Calculated properties

Crystal  Symmetry  System  Method  Mean density of states in a window of roughly ±0.4 eV centred on E$_{F}$ [states/eV per atom]
hexagonal CuSrGe  P6$_{3}$/mmc  $\mathrm{Sr_{i}}^{0}$, supercell of 24 atoms  PBEsol+D3  0.466
tetragonal Rh$_{3}$MnTi$_{4}$  P4/mmm  -  r2SCAN  0.774